## NaLaTe2 (R-3m)
hybrid DFT (HSE06) results
calculated electronic band gap: 2.08 eV

## rhombohedral K$_{3}$Cu$_{3}$P$_{2}$ (#166)
hybrid DFT (HSE06) results
calculated electronic band gap: 2.09 eV

## orthorhombic MgCd$_{3}$S$_{4}$ (#31)
hybrid DFT (HSE06) results
calculated electronic band gap: 2.74 eV

## triclinic CsInGe$_{2}$Te$_{6}$ (#1)
hybrid DFT (HSE06) results
calculated electronic band gap: 1.67 eV

## monoclinic cadmium disulfate (#14), start: r²SCAN
GW (G0W0@r2SCAN) results
calculated electronic band gap: 8.04 eV

## hexagonal La$_{3}$TlAs (#194)
DFT (r2SCAN) results
calculated electronic band gap: 0.00 eV

## rhombohedral Cs$_{3}$AgC$_{4}$ (#166)
GW (G0W0@r2SCAN) results
calculated electronic band gap: 4.77 eV

## trigonal Cu$_{3}$Mn$_{4}$F$_{14}$ (#143)
DFT (r2SCAN) results
calculated electronic band gap: 0.29 eV